Computed values

R-3c GaF3(01-12)/Pca21 ZrO2(100) heterojunction by r2SCAN+rVV10 with HSE06 band edges -> valence band discontinuity ΔEv (positive if higher in GaF3) -1.99 eV, conduction band discontinuity ΔEc (positive if higher in GaF3) 0.276 eV
P63mc GaN(10-10)/P-31m SrSb2O6(11-20) heterojunction, coincidence cell 3 by r2SCAN+rVV10 with HSE06 band edges -> valence band discontinuity ΔEv (positive if higher in GaN) 2.00 eV, conduction band discontinuity ΔEc (positive if higher in GaN) 0.342 eV
Fm-3m KCl(100)/P42/mnm SnO2(100) heterojunction by r2SCAN+rVV10 with HSE06 band edges -> valence band discontinuity ΔEv (positive if higher in KCl) 0.283 eV, conduction band discontinuity ΔEc (positive if higher in KCl) 4.02 eV
Pm-3m SrTiO3(110)/I-42d CuInS2(110) heterojunction by r2SCAN+rVV10 with HSE06 band edges -> valence band discontinuity ΔEv (positive if higher in SrTiO3) -2.25 eV, conduction band discontinuity ΔEc (positive if higher in SrTiO3) -0.103 eV
Fm-3m NaCl(100)/I-42d CdSnP2(100) heterojunction by r2SCAN+rVV10 with HSE06 band edges -> valence band discontinuity ΔEv (positive if higher in NaCl) -2.63 eV, conduction band discontinuity ΔEc (positive if higher in NaCl) 2.86 eV
Pa-3 SrN2O6(111) on P-3m1 SrZn2As2(0001) by r2SCAN+rVV10 with HSE06 band edges -> valence band discontinuity ΔEv (positive if higher in SrN2O6) -5.07 eV, conduction band discontinuity ΔEc (positive if higher in SrN2O6) -0.380 eV
P-3m1 MgCl2(0001)/P41212 SiO2(101) heterojunction by r2SCAN+rVV10 with HSE06 band edges -> valence band discontinuity ΔEv (positive if higher in MgCl2) -1.13 eV, conduction band discontinuity ΔEc (positive if higher in MgCl2) -1.68 eV
Fm-3m Xe(100)/F-43m InSb(100) heterojunction by r2SCAN+rVV10 with HSE06 band edges -> valence band discontinuity ΔEv (positive if higher in Xe) -3.73 eV, conduction band discontinuity ΔEc (positive if higher in Xe) 3.15 eV
Fm-3m BaF2(111)/P-3m1 TiS2(0001) heterojunction by r2SCAN+rVV10 with HSE06 band edges -> valence band discontinuity ΔEv (positive if higher in BaF2) -2.77 eV, conduction band discontinuity ΔEc (positive if higher in BaF2) 5.45 eV
Pm-3m SrTiO3(110) on P21/c Ca3WO6(010) by r2SCAN+rVV10 with HSE06 band edges -> valence band discontinuity ΔEv (positive if higher in SrTiO3) 0.567 eV, conduction band discontinuity ΔEc (positive if higher in SrTiO3) -0.717 eV
Fd-3m Si(111)/P63/mmc Al5C3N(0001) heterojunction, coincidence cell 2 by r2SCAN+rVV10 with HSE06 band edges -> valence band discontinuity ΔEv (positive if higher in Si) 1.13 eV, conduction band discontinuity ΔEc (positive if higher in Si) -0.0593 eV
Fm-3m Li3Sb(111) on Fm-3m Mg2Sn(111) by r2SCAN+rVV10 with HSE06 band edges -> valence band discontinuity ΔEv (positive if higher in Li3Sb) -0.609 eV, conduction band discontinuity ΔEc (positive if higher in Li3Sb) 0.379 eV
P-3m1 MgCl2(0001)/P-421m BaTe3(101) heterojunction by r2SCAN+rVV10 with HSE06 band edges -> valence band discontinuity ΔEv (positive if higher in MgCl2) -4.06 eV, conduction band discontinuity ΔEc (positive if higher in MgCl2) 1.56 eV
Fm-3m NaI(100)/P-4m2 HgCdTe2(001) [zincblende (100)] heterojunction by r2SCAN+rVV10 with HSE06 band edges -> valence band discontinuity ΔEv (positive if higher in NaI) -1.34 eV, conduction band discontinuity ΔEc (positive if higher in NaI) 2.70 eV
Fd-3m Mg2GeO4(111)/C2/m NiPS3(001) heterojunction by r2SCAN+rVV10 with HSE06 band edges -> valence band discontinuity ΔEv (positive if higher in Mg2GeO4) -4.23 eV, conduction band discontinuity ΔEc (positive if higher in Mg2GeO4) -1.98 eV
Fd-3m ZnRh2O4(111)/P63/mmc MoTe2(0001) heterojunction by r2SCAN+rVV10 with HSE06 band edges -> valence band discontinuity ΔEv (positive if higher in ZnRh2O4) -0.526 eV, conduction band discontinuity ΔEc (positive if higher in ZnRh2O4) 1.20 eV